K2Cu4O17S4 in P-421c, #114 by r²SCAN+U => volume 15.7 Å³/atom
Nb4MgNa2O8 in P2/m, #10 by r2SCAN => volume 11.0 Å³/atom